DFT results

| Formula | Space group | Case | Theory | Remark | Result |
|---|---|---|---|---|---|
| F-covered monoclinic ZrO₂(1̄11), 18.0 F atoms/nm² | - | ligand transfer F* + TiCl4 → Cl* + TiFCl3, which hands Cl to a top Zr atom (originally bonded to 5 F and 3 O; already with 2 Cl in place of as many F), 1.33 nm² cell | HSE06-D3(BJ)//r²SCAN+rVV10 | r2SCAN+rVV10 missed its lab check on barriers; a ligand has nearly transferred in the adsorbed state; a lower path may exist; other bonds change too; the products lie above the transition state; the saddle covers only part of the step; the starting surface has a lower form; the surface is metastable, as it has a lower form | intrinsic barrier from the adsorbed state 0.23 eV |
| GaP | F4̄3m, no. 216 | Mg substituting for Ga at the Ga-core Lomer edge dislocation, Burgers vector 1/2⟨110⟩, line along ⟨110⟩, glide plane (001), core structure: 5/7 ring, one defect per 15.4 Å of line | HSE06 on r²SCAN geometries | the same calculation in r2SCAN missed its lab check in Si; includes the potential of a charged line, which depends on the cell; the crystal between the cell's cores is strongly sheared | binding energy to the dislocation in charge state -1 (positive = attractive) 0.48 eV |
| hexagonal La2O3 | P-3m1 | Ge on La's site, net spin 1 μB at charge 0 and 0 μB at charge -1, in a metastable form at charge -1 | DD-r²SCAN | one charge is never the lowest (negative U); one vibration describes it poorly; the host also self-traps holes; such barriers missed their lab check, and real ones can be far lower | hole capture barrier Eb (classical, CCD, initial charge state q = -1) 1.05 eV; Marcus activation energy for hole capture by the defect in charge state -1 0.37 eV |
| the aqueous oxidation of the Si-Sn bond of SiH2(OH)-SnH3 (a cluster model of SiGeSn) by H2O2 | - | 3 further explicit waters, etchant at 1 mol/L, an alternative to the lowest path found, multistep oxidation | r²SCAN-D4/SMD//B3LYP-D4 | this method missed its lab check | maximum Gibbs energy rise from the reactants or any minimum to a later transition state at 25 °C 49.0 kJ mol⁻¹ |
| the gas-phase dissociative electron attachment e⁻ + GeF(hmds) → GeF + hmds⁻ | - | hmds: bis(trimethylsilyl)amido | r²SCAN-D4//ωB97X-D3(BJ) | not checked against measurements | thermochemical threshold Eth(0 K) 1.44 eV |
| amorphous InGaO_x (In/Ga = 1/5) | - | Ga atom (bonded to 4 O; 3.33 Å from the defect) at an O vacancy holding one H (charge -1; as H on metal; the missing O was bonded to 4 Ga; nearest metals Ga at 1.4 Å, Ga at 1.8 Å, Ga at 2.3 Å, Ga at 2.5 Å and Ga at 3.3 Å) | LAK on r²SCAN geometries | such values missed their lab check; a learned potential made the glass; it may ionize in a larger cell; metals trap two of the electrons, and in HSE06 such forms are almost never as stable as charge +1 | NQCC C_Q for Ga-71 25.5 MHz |
| Ta | Im-3m | Hf on Ta's site | r²SCAN | - | Hf Bader charge 0.93 e; magnetic moment on the Hf atom 0 μ_B; defect relaxation volume 3.5 Å^3; minimum Hf-Ta distance 2.92 Å |
| an intermediate of the gas-phase ligand exchange TiHCl3 + BH3 → TiH2Cl2 + BH2Cl | - | singlet, with both the old and the new bonds | PW6B95-D3(BJ)//ωB97X-D3(BJ) | not checked against measurements | ΔH_298 with respect to the isolated reactants -97.1 kJ mol⁻¹ |
| amorphous InZnO_x (In/Zn = 1/3) | - | nearest metal to an H on metal at an O vacancy holding two H (charge 0) | r²SCAN | such values missed their lab check; a learned potential made the glass; some sites include a lasting rearrangement of the glass | magnitude of the ⁶⁷Zn quadrupole coupling constant C_Q, averaged over 11 sites where the metal is Zn 17.7 MHz; 11-site minimum of the magnitude of C_Q = eQV_zz/h for Zn-67 where the atom in question is Zn 8.1 MHz; largest absolute ⁶⁷Zn NQCC (C_Q) of 11 sites with Zn in that position 30.3 MHz; standard deviation (1σ) of the magnitude of the ⁶⁷Zn quadrupolar coupling constant C_Q over 11 Zn sites 5.7 MHz |
| the transition state in the aqueous oxidation of the Ge-Si bond of GeH3-SiH3 (a cluster model of SiGe) by H2O2 with HCl | - | 3 further explicit waters, etchant at 1 mol/L, its parts already together, one-step oxidation; at this point: Ge-O forms, Si-O forms, Ge-Si breaks, O-O breaks and 2 H transfers | B3LYP-D4/C-PCM | - | interatomic distance r(Ge-Si) for the bond to the departing group 2.458 Å; imag. freq. (abs. value) 369 cm-1; Ge-O distance (forming bond) 2.746 Å; angle between the forming bond and the leaving-group bond 43 degrees |
| the reactant complex of the gas-phase abstraction Al(CH3CH(CH3)O)(CH3)2 + Br → Al(CH3CH(CH2)O)(CH3)2 + HBr | - | doublet | ωB97X-D3(BJ) | - | S − ΣS(free reactants) at 298 K, 1 bar -118.8 J/(mol K); r(Al–Br) for the extra bond linking the two reactants 2.28 Å; MBO(Al–Br) for the additional bond between reactants 1 and 2 1.07; Σq_Hirshfeld (atoms of reactant 1) 0.23 e; net spin population on the first reactant fragment 0.96 |
| TS of the protolysis TaI₅(g) + HN(CH₃)₂(g) → Ta(N(CH₃)₂)I4(g) + HI(g) | - | singlet path, step 1 of 2 | ωB97X-D3(BJ) | - | scissile Ta–I bond distance 4.06 Å; Mayer bond order of the Ta–I bond broken in the reaction 0.22; scissile H–N bond distance 1.07 Å; Mayer bond order of the H–N bond broken in the reaction 0.75; Ta-N bond distance (bond that forms during the reaction) 2.24 Å; Ta-N MBO (bond formed on reaction) 0.59 |
| adsorbed Si₃H₈ → adsorbed SiH₃SiH₂SiH₂ + adsorbed H on Ni/Si-terminated NiSi(111) bearing 1.9 acac ligands per nm² | - | 1.54 nm² cell, acac: acetylacetonate | harmonic transition-state theory on optB88-vdW//rev-vdW-DF2 | the same calculation in rev-vdW-DF2 missed its lab check on clean surfaces' barriers; an adsorbed state may be short-lived | lg(k_fwd/s⁻¹) at 200 °C 8.7; lg(k_fwd/s⁻¹) at 300 °C 9.4; lg(k_fwd/s⁻¹) at 400 °C 9.9 |
| Cl-decorated Ge dangling-bond defect (two Ge-Ge back bonds, one Ge-O back bond) close to the Ge(001)-Al₂O₃ interface | - | 0.2 Å into the Ge from interface 2, the lower (001) face of Ge against Al2O3 | r²SCAN | one site in one model; one charge is only metastable; a lower structure may be missing; the same calculation in HSE06 missed its lab check | (0/-1) charge transition level above the Ge VBM 0.59 eV; (0/-2) charge transition level above the Ge VBM 0.52 eV; (-1/-2) charge transition level above the Ge VBM 0.45 eV |
| Ti₂AlC | P6₃/mmc, no. 194 | vacancy-mediated bismuth diffusion, on Al's site, paired with a vacancy of Al | PBEsol on r²SCAN geometries | not checked against measurements | vacancy–solute binding energy, positive for attraction 0.24 eV |
| cubic Y₂O₃ | Ia3̄, no. 206 | tin atom occupying an yttrium lattice site (Sn_Y), charge -2, spin 1/2, on the Y site with 6 O at a mean 2.28 Å, about C3 symmetry, nucleus: Y with 6 O at 2.21 to 2.36 Å, 3.56 Å from the atom with the most spin, mean of 3 alike | DD-PBE0 on HSE06 geometries | this charge is never the stable one; the isotropic part lacks core polarization | isotropic HFCC of ⁸⁹Y -5.37 MHz; anisotropic ⁸⁹Y hyperfine parameter b (A∥ = a + 2b) -1.50 MHz |
| zircon-type HfSiO₄ | - | pair made of an aluminum atom occupying a silicon lattice site and a titanium atom occupying a hafnium lattice site (Al_Si–Ti_Hf), charge 0, spin 1/2, about Cs symmetry, nucleus: Hf with 8 O at 2.10 to 2.41 Å, 2.41 Å from the atom with the most spin | DD-PBE0 on HSE06 geometries | the isotropic part lacks core polarization | A_iso(¹⁷⁷Hf) -8.36 MHz; ¹⁷⁷Hf dipolar HFC A_dip (A∥ = A_iso + 2A_dip) -0.45 MHz |
| polar o-HfO₂ co-doped on the cation sublattice with Y (12.5%) and Mo (6.25%) | - | stress-free, one quasi-random Hf26Y4Mo2O64 cell, single domain, axis 1 the long one and 3 along the polarization as counted from fluorite | r²SCAN+rVV10 | - | piezoelectric tensor component e33 at fixed internal coordinates 0.59 C m⁻²; internal-strain contribution to the piezoelectric constant e33 -2.26 C m⁻²; clamped-ion elastic modulus C33 440 GPa |
| clean Ir(111) surface | - | band of the symmetric C-H stretch of CH3 bonded to C (the higher in wavenumber of 2 such; one mode per cell) at the reacting site after the step ZnEt2 → ZnEt* + Et*, 1.0 nm² cell | r²SCAN+rVV10 | such values missed their lab check in r2SCAN+rVV10; noisy force constants; the product may have lower forms | ν̃_harm 2985 cm-1; ν_anh (Morse estimate) 2854 cm-1; harmonic frequency with H replaced by D 2145 cm-1 |
| adsorbate-free In₂O₃(111) in the bixbyite structure | - | F atom (in F5W; bonded to W; F-W 1.88 Å) of reacted WF6 (split into F5W (on In and O) and F (on In)), coverage 0.56 per nm² | r²SCAN+rVV10 | other products may be lower | vertical distance above the highest heavy atom of the adsorbate-free surface 2.9 Å |
| Zr adatom on free-standing 1L 1H-MoSe₂ with a MoSe6 nanopore (one Mo and all six Se bonded to it absent) | - | - | rev-vdW-DF2 on r²SCAN+rVV10 geometries | not checked against measurements; the empty opening is metastable; a trap on the path costs more to leave; leaving the opening costs more | barrier to cross the sheet from its landing position 0.00 eV |
| O vacancy in the interfacial region between an amorphous Al₂O₃ film and the SnO(001) substrate | - | 7.6 Å into the SnO from interface 1, total charge 0, reaction: the O vacancy + H2 → 2 H on its cations | HSE06+D3(BJ) | one path at one site in one model; not checked against measurements | forward activation energy 0.25 eV; activation energy of the reverse reaction 0.99 eV; EFS − EIS -0.73 eV |
| amorphous InGaO_x (In/Ga = 1/2) | - | O atom (bonded to 1 In and 3 Ga at 1.88 to 2.39 Å), defect-free, quenched sample 3 | r²SCAN | such values missed their lab check; a learned potential made the glass | ¹⁷O NMR quadrupolar coupling parameter C_Q 2.62 MHz; EFG asymmetry parameter η 0.52 |
| Si₂H₆* + Br* ⟶ SiH₃SiH₂* + HBr* over the Si-terminated tetragonal-phase MoSi₂(112) slab precovered with 6.5 Br atoms per nm² | - | 1.24 nm² cell | harmonic transition-state theory on RPBE//rev-vdW-DF2 | the surface itself rearranges; the layer rearranges into a higher form than its reference, and a lower one may exist; the layer has a lower arrangement that the search missed; the barrier may be too high, as the path starts above the reactants' lowest state | lg(k_rev/s⁻¹) at 300 °C, site-normalised, unit coverages -3.6 |